Relaxed structures from a DFT study of these cases:
- Si on Ga's site with added H near the interface of Si3N4 on the polar faces of Al0.25Ga0.75N
- Si on Ga's site near the interface of Si3N4 on the polar faces of Al0.25Ga0.75N

They can include metastable forms and reference structures, such as a clean host or a free molecule. Learned potentials proposed many of the starting structures, and made any amorphous part.

A periodic cell (Al20Ga54H22N146Si51, charge +2), relaxed in r2SCAN:
293
Lattice="11.4786 0 0 -0.4415 11.4701 0 -0.3003 -0.2072 23.7841" pbc="T T T"
H 7.228 10.317 0.017
N 10.189 1.207 0.469
N 0.038 6.635 0.538
N 9.171 4.412 0.681
N 6.984 1.985 0.795
N 3.827 2.72 0.833
N 0.743 3.528 0.837
N 6.083 5.032 0.766
N 2.118 8.902 0.843
N 10.553 9.685 0.815
N 4.298 11.082 0.776
N 8.292 7.372 0.914
N 5.235 8.046 0.914
N 1.628 0.424 0.974
N 3.092 5.81 0.974
N 7.452 10.424 0.998
Ga 8.739 2.502 1.226
Al 0.39 1.69 1.342
Ga 10.13 7.855 1.303
Al 9.232 10.977 1.282
Ga 6.526 0.282 1.415
Ga 3.361 0.9 1.421
Ga 5.681 3.196 1.387
Ga 2.569 4.095 1.449
Ga 10.946 4.88 1.391
Ga 7.828 5.573 1.436
Al 4.761 6.272 1.444
Ga 1.78 7.054 1.367
Al 0.83 10.19 1.402
Ga 6.98 8.635 1.536
Ga 3.895 9.335 1.489
N 9.208 10.948 3.212
N 0.339 1.769 3.268
N 8.782 2.52 3.253
N 10.958 4.857 3.314
N 10.092 7.839 3.277
N 0.846 10.079 3.329
N 6.517 0.208 3.373
N 3.489 0.958 3.379
N 5.654 3.325 3.355
N 2.568 4.055 3.407
N 7.82 5.55 3.369
N 4.822 6.331 3.375
N 1.726 7.119 3.385
N 3.887 9.321 3.427
N 6.944 8.615 3.455
Ga 1.675 0.466 3.864
Ga 10.083 1.245 3.925
Ga 6.989 2.018 3.912
Ga 9.196 4.288 3.938
Al 3.038 5.829 3.901
Ga 10.514 9.65 3.868
Ga 7.444 10.44 3.949
Ga 3.899 2.756 3.973
Ga 0.794 3.529 3.95
Al 6.083 5.057 3.964
Ga -0.043 6.618 3.981
Ga 8.327 7.341 3.961
Al 5.21 8.077 4.002
Al 2.128 8.861 3.981
Ga 4.336 11.146 4.021
N 2.994 5.847 5.848
N 10.49 9.655 5.83
N 1.679 0.487 5.868
N 10.085 1.221 5.9
N 6.981 1.956 5.897
N 3.889 2.745 5.927
N 0.763 3.559 5.917
N 9.251 4.3 5.901
N 6.105 5.04 5.858
N 8.34 7.361 5.921
N 5.184 8.127 5.892
N 2.136 8.876 5.92
N 7.413 10.457 5.924
N -0.04 6.581 5.964
N 4.359 11.125 5.989
Ga 0.767 10.184 6.386
Al 6.537 0.217 6.518
Ga 3.446 0.96 6.538
Ga 0.369 1.76 6.534
Ga 8.749 2.502 6.496
Ga 5.665 3.254 6.519
Ga 2.563 4.045 6.496
Al 10.973 4.814 6.514
Ga 7.872 5.552 6.482
Ga 4.774 6.312 6.5
Al 1.723 7.098 6.471
Ga 10.107 7.894 6.507
Ga 6.973 8.642 6.476
Al 3.889 9.365 6.502
Ga 9.193 10.916 6.51
N 6.538 0.205 8.432
N 8.76 2.485 8.448
N 10.99 4.829 8.418
N 7.845 5.558 8.426
N 1.753 7.064 8.383
N 6.981 8.62 8.431
N 3.981 9.305 8.409
N 3.395 0.952 8.516
N 0.397 1.717 8.516
N 5.628 3.268 8.486
N 2.606 3.962 8.469
N 4.84 6.3 8.474
N 10.148 8.064 8.518
N 0.504 10.283 8.467
N 9.251 10.837 8.534
H 1.064 9.442 8.576
Ga 9.204 4.304 9.027
Al 6.122 5.011 9.049
Ga -0.024 6.619 9.047
Ga 8.321 7.354 9.013
Al 5.307 8.054 9.027
Ga 10.087 1.243 9.112
Ga 6.98 1.993 9.092
Al 3.9 2.72 9.096
Ga 0.83 3.528 9.134
Ga 3.064 5.711 9.091
Ga 7.398 10.397 9.092
Ga 4.312 11.131 9.082
Al 1.683 0.497 9.168
Si 10.425 9.703 9.17
Ga 2.559 8.49 9.306
N 9.2 4.306 10.944
N 6.134 4.984 10.941
N 8.344 7.365 10.91
N 5.211 8.079 10.911
N 10.063 1.284 11.047
N 3.901 2.737 10.993
N 2.976 5.818 11.03
N -0.001 6.631 10.952
N 10.528 9.721 10.979
N 7.414 10.401 11.041
N 4.261 11.038 11.012
N 1.667 0.422 11.066
N 7.041 1.974 11.058
N 0.819 3.478 11.13
N 2.229 8.761 11.13
Ga 10.966 4.848 11.541
Ga 6.459 0.177 11.604
Al 8.782 2.58 11.582
Ga 5.665 3.214 11.641
Ga 7.862 5.605 11.591
Ga 4.797 6.254 11.569
Ga 10.097 7.872 11.577
Ga 6.991 8.582 11.572
Ga 3.462 0.953 11.722
Al 0.344 1.693 11.661
Al 1.678 7.01 11.728
Al 3.985 9.281 11.69
Ga 9.093 11.037 11.75
Ga 2.611 4.025 11.797
Ga 0.963 10.105 11.841
H 0.233 1.458 13.227
H 3.597 1.077 13.285
N 6.094 0.018 13.427
N 8.952 2.948 13.379
N 6.982 8.282 13.445
N 10.796 5.209 13.452
N 8.091 5.782 13.493
N 5.016 6.107 13.455
N 10.005 7.849 13.463
N 1.401 7.137 13.563
N 4.071 8.699 13.58
N 5.581 3.133 13.727
N 2.958 4.278 13.653
N 9.037 -0.02 13.777
N 1.549 9.818 13.776
H 6.555 3.39 13.934
H -0.014 4.545 13.888
Si 9.152 4.569 13.943
Si 8.407 7.43 14.005
H 4.273 9.617 14.012
Si -0.216 6.849 14.122
Si 5.501 7.609 14.062
Si 4.559 4.652 14.222
H 0.452 2.647 14.299
Si 2.383 8.337 14.329
H 9.338 10.963 14.345
Si 5.641 1.35 14.484
Si 6.969 11.173 14.482
Si 8.861 1.723 14.562
N 0.553 3.399 14.99
N 7.292 1.377 15.144
Si 2.176 3.902 15.123
Si 0.891 10.606 15.089
N 1.535 0.805 15.361
N 10.669 10.651 15.515
N 9.203 4.316 15.604
N 3.377 2.742 15.7
N 8.475 7.869 15.703
N 4.672 0.472 15.768
N 10.112 1.836 15.755
N 5.699 7.652 15.763
N 6.593 10.174 15.784
N 4.712 4.84 15.945
N -0.387 6.798 15.861
Si 10.623 3.459 16.03
N 2.812 8.047 16.002
Si -0.089 0.807 16.135
Si 3.028 1.182 16.139
H 9.035 5.101 16.22
N 1.952 5.261 16.237
Si 7.045 8.591 16.304
N 1.284 10.011 16.72
Si 4.541 3.349 16.845
Si 9.806 7.587 16.754
Si 4.376 7.93 16.755
Si 5.277 10.867 16.787
H 6.448 2.091 16.948
Si 0.502 5.755 17.005
Si 3.441 5.398 17.056
Si -0.366 10.194 17.14
N 4.244 9.58 17.377
N 11.081 4.213 17.466
Si 2.508 9.171 17.452
N 5.701 2.375 17.586
H 6.812 6.045 17.694
N 2.593 1.355 17.783
N 10.3 8.918 17.789
N -0.138 0.312 17.851
N 9.398 6.432 17.938
N 6.854 0.124 18.032
N 4.053 6.705 17.952
N 7.089 8.77 18.011
N 3.488 4.007 18.05
H 2.041 0.616 18.193
N 0.606 6.752 18.435
H 8.741 2.142 18.516
Si 7.928 5.991 18.651
Si 7.375 10.364 18.74
Si 2.67 2.733 18.793
Si 10.065 3.888 18.91
Si 5.914 1.28 19.018
N 9.651 2.207 18.965
N 8.358 4.428 19.199
Si 10.569 6.514 19.224
N 2.104 8.857 19.183
Si 10.365 0.685 19.27
N 8.982 10.675 19.356
Si 10.112 9.299 19.496
Si 6.503 8.126 19.576
Si 4.275 6.281 19.679
N 4.98 -0.064 19.813
N 1.3 3.03 19.825
Si 1.606 7.273 19.79
N 10.934 4.981 19.931
N 3.818 2.302 19.973
N 5.425 4.906 20.02
N 2.564 5.864 20.126
N 7.5 6.863 20.104
N 4.894 7.927 20.124
N 6.403 2.479 20.237
N 9.9 7.773 20.168
N 6.642 9.756 20.176
Si 7.111 4.048 20.296
N 2.141 0.324 20.362
Si 1.716 10.069 20.434
Si 1.13 4.658 20.468
N -0.028 9.892 20.452
Si 4.895 3.373 20.612
Si 3.774 0.743 20.651
Si 4.782 9.736 20.659
Si 1.125 1.599 20.908
N 10.985 0.941 20.992
H -0.39 10.703 20.97
Si 8.697 7.378 21.323
N 0.706 7.374 21.412
H 0.163 8.238 21.37
N 3.136 9.879 21.53
Si 7.263 10.096 21.774
N 8.365 0.287 22.009
N 7.345 4.328 22.038
N 0.779 4.833 22.185
N 9.548 6.035 22.218
N 8.211 8.75 22.183
H 7.555 0.839 22.314
N 4.068 0.945 22.333
N 4.502 3.653 22.268
N 5.531 10.147 22.267
Si 9.802 1.264 22.357
N 1.661 2.295 22.4
N 10.104 3.043 22.376
H 5.466 6.153 22.397
Si -0.161 6.246 22.491
Si 8.955 4.412 22.684
Si 5.76 4.76 22.79
Si 4.047 10.829 22.805
Si 3.418 2.418 22.892
Si 0.366 3.355 22.892
H 1.894 8.674 23.605
H 10.204 9.454 23.574
H 7.928 7.327 23.686
H 4.966 7.9 23.677

A periodic cell (Al20Ga54H22N146Si51), relaxed in r2SCAN:
293
Lattice="11.4786 0 0 -0.4415 11.4701 0 -0.3003 -0.2072 23.7841" pbc="T T T"
H 7.299 10.275 0.023
N 10.185 1.2 0.471
N 0.03 6.63 0.535
N 9.164 4.41 0.685
N 6.982 1.982 0.78
N 3.826 2.714 0.832
N 0.742 3.527 0.835
N 6.084 5.025 0.776
N 2.12 8.891 0.819
N 10.553 9.678 0.812
N 4.299 11.078 0.769
N 1.626 0.419 0.931
N 3.103 5.796 0.933
N 8.296 7.372 0.933
N 5.244 8.037 0.912
N 7.468 10.412 1.009
Ga 8.732 2.498 1.246
Al 0.393 1.682 1.343
Ga 10.134 7.859 1.339
Al 9.247 10.966 1.319
Ga 6.538 0.273 1.413
Ga 3.353 0.892 1.43
Ga 5.678 3.185 1.407
Ga 10.943 4.873 1.402
Ga 1.786 7.037 1.356
Al 0.835 10.185 1.391
Ga 2.575 4.093 1.459
Ga 7.827 5.573 1.458
Al 4.756 6.269 1.458
Ga 3.896 9.326 1.481
Ga 6.977 8.629 1.568
N 0.333 1.765 3.249
N 9.228 10.934 3.239
N 8.779 2.514 3.257
N 10.949 4.846 3.315
N 1.718 7.083 3.34
N 10.094 7.846 3.302
N 0.859 10.07 3.295
N 6.536 0.203 3.359
N 3.487 0.947 3.367
N 5.649 3.319 3.366
N 2.568 4.043 3.405
N 7.814 5.551 3.383
N 4.811 6.331 3.382
N 3.886 9.317 3.399
N 6.935 8.613 3.478
Ga 1.667 0.452 3.886
Ga 10.088 1.24 3.943
Ga 6.986 2.01 3.933
Al 3.029 5.816 3.926
Ga 10.563 9.653 3.937
Ga 3.889 2.734 4.006
Ga 0.792 3.517 3.962
Ga 9.19 4.284 3.955
Al 6.072 5.056 3.985
Ga -0.045 6.608 3.992
Ga 8.327 7.347 3.996
Al 5.188 8.088 4.04
Al 2.125 8.828 3.959
Ga 7.457 10.436 3.98
Ga 4.346 11.138 4.018
N 1.634 0.518 5.824
N 2.134 8.75 5.819
N 10.075 1.222 5.91
N 6.983 1.963 5.907
N 3.878 2.712 5.949
N 0.754 3.561 5.921
N 9.237 4.296 5.91
N 6.092 5.046 5.872
N 2.988 5.812 5.852
N 8.337 7.373 5.945
N 5.143 8.16 5.922
N 10.583 9.664 5.89
N 7.45 10.455 5.945
N 4.423 11.141 5.944
N -0.062 6.557 5.958
Al 6.558 0.213 6.522
Ga 0.367 1.753 6.535
Ga 8.746 2.496 6.513
Ga 5.644 3.248 6.533
Ga 2.566 4.023 6.521
Al 10.963 4.806 6.523
Ga 7.861 5.559 6.497
Ga 4.753 6.337 6.517
Al 1.709 7.065 6.472
Ga 10.125 7.912 6.529
Ga 6.938 8.648 6.503
Ga 9.249 10.894 6.536
Ga 3.417 0.869 6.585
Al 3.769 9.444 6.572
Ga 0.955 10.172 6.56
H 2.498 10.585 7.24
N 6.548 0.2 8.439
N 10.977 4.812 8.425
N 7.837 5.558 8.44
N 1.717 7.098 8.375
N 0.412 1.701 8.524
N 8.761 2.472 8.464
N 5.631 3.276 8.5
N 2.601 4.006 8.492
N 4.823 6.3 8.483
N 10.128 8.048 8.539
N 6.939 8.616 8.455
N 3.924 9.291 8.48
N 3.407 1.014 8.578
N 0.647 10.14 8.645
N 9.303 10.81 8.557
Ga 9.195 4.299 9.032
Al 6.105 5.024 9.05
Ga -0.032 6.617 9.031
Ga 8.303 7.367 9.017
Al 5.219 8.066 9.044
Ga 10.104 1.222 9.114
Ga 6.972 1.986 9.096
Al 3.891 2.758 9.116
Ga 0.837 3.52 9.132
Ga 3.016 5.811 9.087
Ga 2.13 8.853 9.121
Ga 7.418 10.385 9.087
Ga 4.291 11.122 9.072
Al 1.692 0.442 9.181
Si 10.529 9.679 9.19
N 6.123 4.991 10.947
N -0.023 6.632 10.949
N 8.329 7.367 10.921
N 5.209 8.069 10.932
N 3.894 2.765 11.019
N 9.187 4.304 10.954
N 2.957 5.837 11.039
N 10.517 9.721 11.026
N 7.41 10.401 11.044
N 4.249 11.043 11.018
N 1.667 0.446 11.111
N 10.062 1.284 11.057
N 7.031 1.971 11.07
N 0.809 3.488 11.137
N 2.169 8.793 11.087
Ga 10.959 4.856 11.529
Ga 6.446 0.163 11.594
Al 8.775 2.574 11.581
Ga 5.663 3.223 11.639
Ga 7.849 5.609 11.584
Ga 4.776 6.26 11.562
Ga 10.082 7.875 11.577
Ga 6.97 8.584 11.568
Al 3.924 9.257 11.604
Ga 3.468 0.967 11.717
Al 0.341 1.707 11.669
Al 1.665 7.059 11.682
Ga 9.098 11.023 11.729
Ga 2.597 4.055 11.789
Ga 0.949 10.109 11.841
H 0.205 1.51 13.243
H 3.706 1.119 13.297
N 6.085 0.005 13.426
N 8.937 2.948 13.385
N 10.782 5.211 13.452
N 8.075 5.781 13.496
N 5.003 6.107 13.458
N 1.385 7.147 13.548
N 9.988 7.845 13.472
N 6.969 8.288 13.452
N 4.045 8.693 13.556
N 5.569 3.14 13.735
N 2.943 4.28 13.661
N 9.018 -0.011 13.789
N 1.541 9.826 13.8
H -0.024 4.55 13.878
Si 9.14 4.57 13.936
H 4.25 9.629 13.948
H 6.541 3.393 13.952
Si 8.389 7.428 14.001
Si 5.478 7.619 14.045
Si -0.225 6.853 14.111
Si 4.546 4.656 14.218
H 0.432 2.656 14.293
Si 2.37 8.344 14.313
H 9.318 10.969 14.346
Si 5.6 1.341 14.451
Si 6.952 11.179 14.482
Si 8.834 1.722 14.562
N 0.539 3.396 15.001
N 7.259 1.381 15.141
Si 2.161 3.903 15.122
Si 0.879 10.607 15.102
N 1.516 0.808 15.372
N 10.656 10.653 15.53
N 9.189 4.322 15.603
N 3.357 2.742 15.709
N 8.459 7.867 15.707
N 4.65 0.468 15.77
N 10.087 1.838 15.765
N 5.679 7.658 15.755
N 6.581 10.179 15.789
N 4.698 4.84 15.948
N -0.398 6.801 15.862
Si 10.605 3.461 16.028
N 2.795 8.051 16.002
Si -0.109 0.812 16.137
Si 3.013 1.181 16.142
H 9.03 5.115 16.21
N 1.937 5.259 16.245
Si 7.027 8.591 16.295
Si 4.359 7.932 16.747
N 1.271 10.023 16.741
Si 4.527 3.349 16.842
Si 9.794 7.59 16.75
Si 5.26 10.867 16.78
H 6.417 2.075 16.928
Si 0.486 5.758 17.003
Si 3.43 5.398 17.055
Si -0.379 10.202 17.151
N 4.232 9.579 17.383
N 11.062 4.215 17.466
Si 2.495 9.169 17.45
N 5.687 2.372 17.581
H 6.799 6.048 17.691
N 2.582 1.355 17.789
N 10.287 8.921 17.793
N -0.155 0.319 17.86
N 9.386 6.438 17.939
N 6.843 0.126 18.031
N 4.04 6.707 17.951
N 7.075 8.77 18.007
N 3.479 4.009 18.054
H 2.029 0.617 18.198
N 0.592 6.753 18.438
H 8.733 2.142 18.506
Si 7.915 5.994 18.649
Si 7.362 10.364 18.735
Si 2.657 2.736 18.794
Si 10.05 3.89 18.908
Si 5.906 1.283 19.011
N 9.633 2.209 18.975
N 8.343 4.431 19.197
Si 10.554 6.516 19.225
N 2.093 8.854 19.186
Si 10.351 0.689 19.278
N 8.967 10.676 19.36
Si 10.098 9.3 19.498
Si 6.49 8.129 19.573
Si 4.262 6.282 19.676
N 4.966 -0.056 19.807
N 1.281 3.031 19.82
Si 1.591 7.272 19.793
N 10.917 4.982 19.93
N 3.797 2.31 19.981
N 5.412 4.909 20.016
N 2.551 5.864 20.126
N 7.486 6.865 20.101
N 4.881 7.928 20.123
N 6.388 2.483 20.231
N 9.886 7.774 20.171
N 6.629 9.758 20.171
Si 7.099 4.051 20.298
N 2.129 0.324 20.362
Si 1.706 10.069 20.434
Si 1.112 4.657 20.469
N -0.04 9.892 20.452
Si 4.882 3.377 20.613
Si 3.762 0.747 20.65
Si 4.769 9.742 20.655
Si 1.114 1.601 20.91
N 10.974 0.94 20.997
H -0.4 10.705 20.969
Si 8.681 7.377 21.325
N 0.692 7.372 21.413
H 0.152 8.237 21.373
N 3.126 9.882 21.525
Si 7.247 10.1 21.772
N 8.353 0.288 22.012
N 7.336 4.324 22.038
N 0.762 4.834 22.181
N 9.533 6.033 22.215
N 8.193 8.752 22.175
N 4.061 0.946 22.328
N 4.498 3.652 22.27
N 5.518 10.152 22.256
H 7.55 0.831 22.354
Si 9.793 1.26 22.377
N 1.657 2.302 22.393
N 10.096 3.04 22.379
H 5.463 6.141 22.401
Si -0.177 6.245 22.501
Si 8.945 4.408 22.693
Si 5.755 4.751 22.807
Si 4.04 10.831 22.808
Si 3.414 2.417 22.898
Si 0.36 3.356 22.897
H 1.899 8.66 23.582
H 10.183 9.442 23.573
H 7.932 7.324 23.706
H 4.989 7.883 23.675

A periodic cell (Al20Ga54H22N146Si51, charge +1, net moment 1 μB), relaxed in r2SCAN:
293
Lattice="11.4786 0 0 -0.4415 11.4701 0 -0.3003 -0.2072 23.7841" pbc="T T T"
H 7.214 10.296 0.01
N 10.195 1.205 0.453
N 0.043 6.626 0.522
N 9.176 4.409 0.68
N 6.992 1.98 0.79
N 3.836 2.72 0.822
N 0.75 3.529 0.828
N 6.094 5.023 0.767
N 2.132 8.894 0.815
N 10.561 9.679 0.796
N 4.312 11.083 0.759
N 3.112 5.796 0.932
N 8.296 7.365 0.905
N 5.258 8.033 0.896
N 1.638 0.424 0.97
N 7.456 10.415 0.985
Ga 8.743 2.5 1.236
Al 0.393 1.691 1.327
Ga 1.794 7.035 1.334
Ga 10.136 7.844 1.286
Al 9.236 10.973 1.264
Ga 6.539 0.277 1.421
Ga 3.381 0.899 1.403
Ga 5.689 3.19 1.393
Ga 2.58 4.093 1.447
Ga 10.952 4.873 1.395
Ga 7.836 5.569 1.445
Al 4.77 6.265 1.441
Al 0.842 10.181 1.38
Ga 6.993 8.629 1.544
Ga 3.92 9.328 1.451
N 0.334 1.776 3.239
N 10.098 7.821 3.249
N 9.212 10.952 3.187
N 3.52 0.959 3.346
N 8.789 2.515 3.256
N 10.963 4.848 3.314
N 1.732 7.085 3.33
N 0.864 10.066 3.304
N 6.534 0.203 3.376
N 5.664 3.322 3.358
N 2.576 4.047 3.401
N 7.827 5.548 3.375
N 4.827 6.327 3.369
N 3.922 9.319 3.375
N 6.961 8.611 3.459
Ga 1.694 0.487 3.795
Ga 10.508 9.637 3.822
Ga 10.095 1.238 3.929
Ga 6.998 2.014 3.925
Ga 9.203 4.284 3.949
Al 3.043 5.819 3.91
Al 2.172 8.82 3.9
Ga 3.907 2.749 3.983
Ga 0.801 3.522 3.959
Al 6.089 5.056 3.971
Ga -0.033 6.614 3.974
Ga 8.343 7.339 3.978
Al 5.222 8.077 4.003
Ga 7.463 10.437 3.966
Ga 4.346 11.138 4.015
N 1.71 0.531 5.765
N 2.996 5.835 5.846
N 2.223 8.797 5.779
N 10.489 9.639 5.762
N 10.103 1.21 5.906
N 6.991 1.954 5.905
N 3.899 2.744 5.934
N 0.768 3.55 5.925
N 9.255 4.294 5.907
N 6.111 5.043 5.862
N 8.357 7.363 5.936
N 5.199 8.131 5.892
N 7.44 10.459 5.94
N -0.036 6.578 5.951
N 4.367 11.124 5.981
Ga 0.861 10.147 6.143
Al 6.547 0.211 6.526
Ga 3.438 0.953 6.547
Ga 0.398 1.731 6.54
Ga 8.765 2.49 6.509
Ga 5.671 3.256 6.529
Ga 2.569 4.045 6.515
Al 10.98 4.811 6.519
Ga 7.878 5.554 6.493
Ga 4.773 6.318 6.507
Al 1.729 7.101 6.471
Ga 10.132 7.912 6.525
Ga 6.979 8.642 6.495
Al 3.884 9.361 6.505
Ga 9.243 10.894 6.53
H 0.719 10.169 7.933
N 6.543 0.203 8.438
N 10.983 4.824 8.422
N 7.839 5.562 8.434
N 1.722 7.115 8.376
N 6.933 8.626 8.447
N 3.873 9.329 8.414
N 3.38 0.972 8.536
N 0.423 1.695 8.536
N 8.771 2.472 8.46
N 5.629 3.275 8.493
N 2.605 4.002 8.484
N 4.822 6.315 8.473
N 10.141 8.077 8.551
N 9.322 10.807 8.567
Ga 9.2 4.303 9.032
Al 6.104 5.031 9.048
Ga -0.029 6.627 9.042
Ga 8.297 7.37 9.021
Al 5.202 8.089 9.03
N 0.672 10.158 9.017
Ga 10.108 1.226 9.132
Ga 6.979 1.993 9.096
Al 3.89 2.747 9.103
Ga 0.835 3.53 9.137
Ga 3.02 5.807 9.087
Ga 7.418 10.391 9.094
Ga 4.294 11.128 9.074
Ga 2.166 8.81 9.207
Al 1.699 0.509 9.3
Si 10.477 9.676 9.313
N 6.118 4.998 10.94
N 8.326 7.368 10.921
N 5.197 8.089 10.916
N 3.895 2.756 11.005
N 9.187 4.309 10.951
N 2.956 5.835 11.034
N -0.019 6.643 10.958
N 7.405 10.407 11.044
N 4.24 11.049 11.017
N 10.06 1.285 11.07
N 7.031 1.977 11.063
N 0.805 3.494 11.14
N 2.192 8.784 11.146
N 10.472 9.725 11.112
N 1.678 0.486 11.207
Ga 10.956 4.863 11.537
Ga 6.446 0.169 11.593
Al 8.773 2.58 11.586
Ga 5.663 3.23 11.638
Ga 7.845 5.609 11.589
Ga 4.775 6.27 11.56
Ga 10.072 7.861 11.613
Ga 6.967 8.587 11.571
Al 0.323 1.73 11.722
Al 1.67 7.048 11.713
Al 3.938 9.269 11.653
Ga 3.49 0.983 11.762
Ga 2.598 4.053 11.789
Ga 9.074 11.037 11.787
Ga 0.959 10.114 11.892
H 3.789 1.154 13.334
H 0.143 1.539 13.286
N 6.087 -0.005 13.419
N 8.929 2.95 13.387
N 10.783 5.205 13.457
N 8.072 5.778 13.497
N 4.999 6.112 13.453
N 9.989 7.831 13.495
N 6.971 8.283 13.451
N 1.388 7.14 13.568
N 4.055 8.697 13.578
N 5.572 3.146 13.72
N 2.945 4.275 13.656
N 9.018 -0.012 13.799
N 1.553 9.822 13.816
H 6.543 3.393 13.945
H -0.026 4.54 13.884
Si 9.137 4.569 13.943
Si 8.388 7.422 14.013
H 4.26 9.623 13.99
Si -0.222 6.842 14.129
Si 5.484 7.616 14.055
Si 4.549 4.656 14.213
H 0.43 2.657 14.304
Si 2.375 8.337 14.332
Si 5.58 1.335 14.439
H 9.317 10.97 14.362
Si 6.947 11.181 14.487
Si 8.827 1.729 14.57
N 0.542 3.399 15.009
N 7.248 1.382 15.133
Si 2.166 3.902 15.125
Si 0.885 10.608 15.113
N 1.518 0.81 15.365
N 10.66 10.652 15.53
N 9.19 4.322 15.608
N 3.366 2.74 15.704
N 8.46 7.862 15.713
N 4.648 0.459 15.768
N 10.085 1.841 15.766
N 5.684 7.653 15.761
N 6.58 10.175 15.788
N 4.704 4.839 15.941
N -0.393 6.795 15.872
Si 10.607 3.462 16.034
N 2.8 8.049 16.013
Si -0.108 0.814 16.134
Si 3.015 1.179 16.142
H 9.026 5.113 16.219
N 1.946 5.259 16.246
Si 7.03 8.59 16.301
N 1.276 10.026 16.747
Si 4.536 3.347 16.837
Si 9.798 7.589 16.756
Si 4.366 7.931 16.756
Si 5.263 10.866 16.782
H 6.423 2.07 16.921
Si 0.495 5.754 17.009
Si 3.44 5.397 17.054
Si -0.376 10.203 17.153
N 4.238 9.579 17.387
N 11.068 4.214 17.471
Si 2.501 9.172 17.456
N 5.694 2.368 17.576
H 6.806 6.048 17.695
N 2.584 1.355 17.786
N 10.293 8.921 17.795
N -0.151 0.322 17.857
N 9.392 6.437 17.943
N 6.852 0.124 18.028
N 4.051 6.703 17.953
N 7.082 8.769 18.009
N 3.489 4.006 18.05
H 2.024 0.621 18.194
N 0.601 6.752 18.441
H 8.739 2.144 18.505
Si 7.922 5.994 18.652
Si 7.371 10.364 18.734
Si 2.665 2.736 18.79
Si 10.057 3.89 18.912
Si 5.916 1.281 19.007
N 9.637 2.21 18.978
N 8.352 4.431 19.198
Si 10.563 6.515 19.226
N 2.102 8.854 19.188
Si 10.356 0.69 19.274
N 8.976 10.675 19.36
Si 10.107 9.3 19.5
Si 6.499 8.128 19.574
Si 4.272 6.282 19.676
N 4.976 -0.058 19.805
N 1.291 3.031 19.817
Si 1.603 7.272 19.792
N 10.927 4.983 19.933
N 3.804 2.31 19.977
N 5.424 4.909 20.015
N 2.562 5.863 20.125
N 7.495 6.866 20.105
N 4.89 7.929 20.123
N 6.395 2.481 20.228
N 9.898 7.774 20.172
N 6.639 9.758 20.171
Si 7.108 4.048 20.294
N 2.138 0.323 20.36
Si 1.714 10.069 20.434
Si 1.125 4.658 20.462
N -0.031 9.893 20.455
Si 3.77 0.747 20.643
Si 4.89 3.377 20.605
Si 4.781 9.74 20.651
Si 1.123 1.601 20.903
N 10.983 0.942 20.991
H -0.391 10.709 20.967
Si 8.692 7.38 21.323
N 0.705 7.374 21.412
H 0.163 8.238 21.372
N 3.137 9.883 21.526
Si 7.263 10.102 21.767
N 8.363 0.293 22.002
N 7.346 4.322 22.035
N 0.779 4.833 22.176
N 9.543 6.034 22.214
N 8.209 8.755 22.177
H 7.555 0.839 22.326
N 4.069 0.949 22.323
N 4.507 3.655 22.262
N 5.533 10.153 22.256
Si 9.801 1.267 22.357
N 1.663 2.297 22.392
N 10.105 3.045 22.37
H 5.475 6.146 22.396
Si -0.165 6.242 22.486
Si 8.956 4.41 22.685
Si 5.765 4.754 22.794
Si 4.054 10.836 22.796
Si 3.422 2.422 22.885
Si 0.369 3.357 22.887
H 1.905 8.665 23.576
H 10.207 9.447 23.555
H 7.918 7.312 23.679
H 5.006 7.872 23.659
